DFT results

## the gas-phase dissociative ionization e⁻ + GeBr2 → GeBr + Br⁺ + 2 e⁻
CCSD(T)//ωB97X-D3(BJ) results
remark: not checked against measurements
thermochemical threshold energy at 0 K: 15.04 eV

## gas-phase ion-pair formation e⁻ + MgH(OEt) → MgH⁺ + OEt⁻ + e⁻
CCSD(T)//ωB97X-D3(BJ) results
remark: not checked against measurements
thermochemical threshold energy at 0 K: 9.54 eV

## gas-phase DEA reaction ScBr3 + e⁻ → ScBr2 + Br⁻
CCSD(T)//ωB97X-D3(BJ) results
remark: not checked against measurements
thermochemical threshold energy at 0 K: 1.42 eV

## dissociative electron ionisation of an isolated SnFCl3 molecule into SnFCl2⁺, atomic chlorine and 2 outgoing electrons
ωB97M-V//ωB97X-D3(BJ) results
remark: not checked against measurements
thermochemical threshold energy at 0 K: 12.61 eV

## dissociative attachment process e + OsOCl4 → O + OsCl4⁻ in the gas phase
ωB97M-V//ωB97X-D3(BJ) results
remark: not checked against measurements; far from the other functionals
thermochemical threshold energy at 0 K: 0.25 eV

## the gas-phase ion-pair formation e⁻ + HfMeF2 → HfF2⁺ + CH3⁻ + e⁻
ωB97M-V//ωB97X-D3(BJ) results
remark: not checked against measurements
thermochemical threshold energy at 0 K: 10.67 eV

## gas-phase DEA channel SnF2(OH) + e⁻ → SnF2 + OH⁻
CCSD(T)//ωB97X-D3(BJ) results
remark: not checked against measurements
thermochemical threshold energy at 0 K: -0.20 eV

## gas-phase dissociative ionization e⁻ + HfCp2Br2 → HfCpBr2⁺ + Cp + 2 e⁻
ωB97M-V//ωB97X-D3(BJ) results
remark: not checked against measurements
thermochemical threshold energy at 0 K: 10.71 eV

## gas-phase dissociative ionization e⁻ + Ge2 → Ge⁺ + Ge + 2 e⁻, parent molecule: digermanium
r2SCAN-D4//ωB97X-D3(BJ) results
remark: not checked against measurements; an atom's spin-orbit lowering may be too small
thermochemical threshold energy at 0 K: 10.91 eV

## the gas-phase dissociative ionization e⁻ + Al(iBu) → Al + iBu⁺ (rearranged) + 2 e⁻
CCSD(T)//ωB97X-D3(BJ) results
remark: not checked against measurements
thermochemical threshold energy at 0 K: 9.40 eV

## gas-phase DEA channel SiH3(OH) + e⁻ → SiH3⁻ + OH
PBE0-D3(BJ)//ωB97X-D3(BJ) results
remark: not checked against measurements
thermochemical threshold energy at 0 K: 3.69 eV

## the gas-phase dissociative electron attachment e⁻ + GeHMe → GeMe + H⁻
B2GP-PLYP-D3(BJ)//ωB97X-D3(BJ) results
remark: not checked against measurements
thermochemical threshold energy at 0 K: 2.31 eV

## gas-phase dissociative ionization e⁻ + BH3(py) → BH3 + pyridine⁺ + 2 e⁻, py: pyridine
B2GP-PLYP-D3(BJ)//ωB97X-D3(BJ) results
remark: not checked against measurements
thermochemical threshold energy at 0 K: 10.44 eV

## electron-impact ion-pair formation of Mg⁺ and F⁻ from gas-phase MgF
ωB97M-V//ωB97X-D3(BJ) results
remark: not checked against measurements
thermochemical threshold energy at 0 K: 8.62 eV

## gas-phase ion-pair formation e⁻ + Ru(dmbd)(CO) → Ru(CO)⁻ + dmbd⁺ + e⁻, dmbd: 2,3-dimethylbutadiene
PBE0-D3(BJ)//ωB97X-D3(BJ) results
remark: not checked against measurements
thermochemical threshold energy at 0 K: 9.88 eV

## gas-phase EI fragmentation pathway CoF2(NH2) + e⁻ → [CoF2]⁺ + NH2 + 2e⁻
PBE0-D3(BJ)//ωB97X-D3(BJ) results
remark: not checked against measurements
thermochemical threshold energy at 0 K: 12.68 eV